First-principles data

compound, symmetry, system, theory, remark, result
KAlS2, C2/c, "(001) surface, 5.1 Å film", LDA, "doubtful: the cells may differ in a second way, such as a distortion that only some of them made, so their differences needn't come from the stated change", ionisation energy 4.99 eV
Fe₂Ge₇Y₃, "P2/m, no. 10", "neutral vacancy on the germanium sublattice (site 2 of 4), calculated in a cell of 24 atoms", r2SCAN, -, largest host-atom relaxation distance 0.172 Å
CuNi₂PtTi₈, "I4/mmm, no. 139", -, BEEF-vdW, -, volume per atom 15.3 Å3/atom
Cd₅Se₂Te₅Zn₂, "R3m, no. 160", -, HSE12, -, calculated largest eigenvalue gap in the neighborhood of the Fermi level 1.418 eV; calculated E_gap (HOMO-LUMO) 1.418 eV
AsAuTe (010) surface, "Cm, no. 8", 4.0 Å slab, PET-OMAD-S (machine-learned potential), -, E_surf 0.39 J m-2
Mo₃Ta, "Fm3̄m, no. 225", -, SCAN+rVV10, -, DOS within ~0.2 eV of EF 0.487 states/eV per atom; mean Fermi velocity ⟨vF⟩ 7.206 10⁵ m/s
Sr2Pt4Si3, I-4m2, -, HSE06, -, calculated bandgap 0.00 eV
CaFeO₈PtSr₃, "Amm2, no. 38", -, r2SCAN, -, volume per atom 13.4 Å3/atom
B₂RuTi₂, "P4/mbm, no. 127", -, HSE06, -, calculated bandgap 0.00 eV
Hf3Zr3CoAlIn, P-6, -, WC, doubtful: it includes the strain energy of another functional's geometry, enthalpy of mixing ΔH_mix from the P6̄2m end members Hf₃Zr₃CoIn₂ and Hf₃Zr₃CoAl₂ 0.037 meV/atom
MoNbSe₄, "C2/m, no. 12", "ultrathin sheet, 3-layer slab", r2SCAN+D3(BJ), -, calculated bandgap 0.00 eV
C₃GeSi₂, "Cm, no. 8", "neutral germanium-on-carbon antisite (site 1 of 3), supercell size: 54 atoms, reference: pure elements", LDA, doubtful: it includes the strain energy of another functional's geometry, formation enthalpy 1.21 eV
As₂CoRhSr, "I4̄m2, no. 119", -, r2SCAN, -, DOS within ~0.2 eV of EF 0.692 states/eV per atom
TiNb5C2As2, Amm2, -, r2SCAN, -, volume per atom 14.6 Å3/atom
AlAu₂Ti, -, "(110)-cut slab, ~9 Å thick, outermost Al replaced by In", PBEsol, -, mean nearest-neighbor separation 2.708 Å; thickness between the outermost atoms 7.669 Å; nearest-neighbor distance between a substituted site and the rest of the film 2.899 Å
AgInSn2, P4/mmm, "(110) surface, 11.7 Å film", MS-B86bl, doubtful: it includes the strain energy of another functional's geometry, E_surf 0.41 J m-2
GaO, Immm, "(100) surface, 9.8 Å film", HSE06, -, calculated minimum vertical band gap 1.883 eV
Cu₁₁LaNi, "P1̄, no. 2", "neutral vacancy on the copper sublattice (next to 9 Cu, 2 La and 1 Ni), calculated in a cell of 26 atoms", r2SCAN+rVV10, -, DOS within ~0.4 eV of EF 0.379 states/eV per atom
AcOBr, P4/nmm, "(101) surface, 11.1 Å film", HSE12s, -, conduction band minimum below the vacuum level 1.03 eV
InSc₃Zn₂, "P4/mmm, no. 123", -, HSE06, -, DOS within ~0.2 eV of EF 0.450 states/eV per atom
MgSeTe₃Zn₃, "R3m, no. 160", -, r2SCAN, -, cell parameter a 4.301 Å; c lattice constant 42.04 Å
FeScZr₂, -, "(001)-cut slab, around 8 Å in thickness, indices relative to the ordered structure's axes, outermost Fe exchanged for Co", HSE06, doubtful, workfunction 3.75 eV
Al₂Mn (010) surface, "Fddd, no. 70", 3.9 Å slab, PBEsol+SOC, -, calculated bandgap 0.00 eV
Nb2V3W3, Cmmm, -, r2SCAN, -, transverse acoustic velocity vT in polycrystalline form 2.004 km/s; Debye temperature ΘD from the average sound velocity 271.3 K